DFT results

HSE06 with spin–orbit coupling predicts that electrons in LaSe2 (P21/c) has a Seebeck coefficient at 300 K (doping 1e+18 per cm³) of -366 μV/K, a Seebeck coefficient at 300 K (doping 1e+19 per cm³) of -178 μV/K and a Seebeck coefficient at 300 K (doping 1e+20 per cm³) of -54 μV/K.

r2SCAN with spin–orbit coupling gives electrons in Cu2SnSe2S (Cmc21) (remark: The undoped crystal's own electrons and holes change the coefficient by 10 μV/K or more up to 10¹⁸ per cm³ at 300 K, up to 10¹⁹ at 600 K and up to 10²⁰ at 900 K, and the second set's often at heavier doping and lower temperature too. Those values hang on the gap, and on giving electrons and holes the same relaxation time. r2SCAN usually makes a gap too narrow. HSE06 gives these bands a gap of 0.43 eV) a Seebeck coefficient at 300 K (doping 1e+18 per cm³) of -87 μV/K, a Seebeck coefficient at 300 K (doping 1e+19 per cm³) of -74 μV/K, a Seebeck coefficient at 300 K (doping 1e+20 per cm³) of -76 μV/K and a Seebeck coefficient at 300 K (doping 1e+21 per cm³) of -45 μV/K.

r2SCAN with spin–orbit coupling gives holes in ErAgGe (P-62m) (remark: The undoped crystal's own electrons and holes change the coefficient by 10 μV/K or more up to 10²⁰ per cm³ at 300 K, up to 10²¹ at 600 K and up to 10²¹ at 900 K, and the second set's often at heavier doping and lower temperature too. Those values, of which some even have their sign reversed, hang on the overlap, and on giving electrons and holes the same relaxation time. r2SCAN can close a real gap. In the DFT code and without spin-orbit coupling, HSE06 gives these bands no gap) a Seebeck coefficient at 300 K (doping 1e+18 per cm³) of -17 μV/K, a Seebeck coefficient at 300 K (doping 1e+19 per cm³) of -17 μV/K, a Seebeck coefficient at 300 K (doping 1e+20 per cm³) of -14 μV/K and a Seebeck coefficient at 300 K (doping 1e+21 per cm³) of 30 μV/K.

r2SCAN with spin–orbit coupling predicts that holes in LuTlTe$_{2}$ (R$\bar{3}$m, no. 166) (remark: The undoped crystal's own electrons and holes change the coefficient by 10 μV/K or more up to 10¹⁸ per cm³ at 900 K, and the second set's often at heavier doping and lower temperature too. Those values hang on the gap, and on giving electrons and holes the same relaxation time. r2SCAN usually makes a gap too narrow. HSE06 gives these bands a gap of 0.79 eV) has a Seebeck coefficient at 300 K (doping 1e+18 per cm³) of 286 μV/K, a Seebeck coefficient at 300 K (doping 1e+19 per cm³) of 116 μV/K and a Seebeck coefficient at 300 K (doping 1e+20 per cm³) of 33 μV/K.